DFT results

Calculations on ordered SiSe0.5S1.5 (Cm, no. 8) with LDA yield a hole mass (harmonic mean over directions) of 1.512 m_e and a highest zone-centre vibration of the computed cell of 602.0 cm⁻¹.
With vdW-DF-cx, we obtain for AgCr2KO8Rb2 (P-3m1, no. 164) (remark: doubtful) a hole mass (harmonic mean over directions) of 4.746 m_e.
With r2SCAN+rVV10, we obtain for an atomically thin sheet of rhombohedral molybdenum disulfide (2-layer) a hole mass (harmonic mean over directions) of 0.932 m_e.
With PBE+D3(BJ), we obtain for an atomically thin sheet of 2H-tin disulfide (number of layers: 1) a hole mass (harmonic mean over directions) of 0.459 m_e.
Calculations on SnPbGe2Se4 (Pm) with rVV10 yield a hole mass (harmonic mean over directions) of 0.347 m_e, a shear modulus (Hill average) of 13.60 GPa, a Young's modulus (Hill average) of 35.18 GPa, a highest zone-centre vibration of the computed cell of 188.9 cm⁻¹ and a Poisson's ratio (Hill average) of 0.293.
Calculations on Th4O4SeS3 (I4mm) with GGA-PBEsol yield a hole mass (harmonic mean over directions) of 0.386 m_e, a shear modulus (Hill average) of 68.16 GPa, a Young's modulus (Hill average) of 176.3 GPa, a highest zone-centre vibration of the computed cell of 505.7 cm⁻¹, an energy of mixing from ThOSe and ThOS in the P4/nmm structure of 8.292 meV/atom and a Poisson's ratio (Hill average) of 0.294.
With WC, we obtain for matlockite-type BaFCl (P4/nmm) (remark: doubtful) a hole mass (harmonic mean over directions) of 1.422 m_e.
With GGA-PBEsol, we obtain for In2AlGa5O12 (P1) (remark: doubtful) a hole mass (harmonic mean over directions) of 3.463 m_e.
With GGA-PBE, we obtain for GeHfO8Si2 (I-4m2, no. 119) a hole mass (harmonic mean over directions) of 2.142 m_e and a highest zone-centre vibration of the computed cell of 1024 cm⁻¹.
Calculations on SnGe2ZnO4 (Pmm2) with mBJ yield a hole mass (harmonic mean over directions) of 1.116 m_e.
With GGA-PBE, we obtain for ordered Ga0.2Al0.8P (I-4, no. 82) a hole mass (harmonic mean over directions) of 0.320 m_e, a shear modulus (Hill average) of 47.84 GPa, a Young's modulus (Hill average) of 120.0 GPa, an elastic constant C11 of 135.7 GPa and an elastic constant C12 of 49.30 GPa.
With GGA-PBEsol, we obtain for ordered MgSi0.5Ge0.5N2 (Pc, no. 7) a hole mass (harmonic mean over directions) of 1.652 m_e and an energy of mixing from MgGeN2 and MgSiN2 in the Pna21 structure of 2.583 meV/atom.
Calculations on a sheet of Sn2PtS3Se3 (Cm) (2 layers) with GGA-PBE yield a hole mass (harmonic mean over directions) of 0.405 m_e.
With GGA-PBE, we obtain for AsGeMgP (I2_12_12_1, no. 24) a hole mass (harmonic mean over directions) of 0.201 m_e and an energy of mixing from MgGeP2 and MgGeAs2 in the I-42d structure of 4.895 meV/atom.
With PBE+D3(BJ), we obtain for an atomically thin sheet of SSeW (P3m1, no. 156) (2-layer) a hole mass (harmonic mean over directions) of 0.724 m_e.
With GGA-PBE, we obtain for ordered ZrSn0.5Ge0.5SiN4 (Pm, no. 6) (remark: doubtful) a hole mass (harmonic mean over directions) of 1.665 m_e.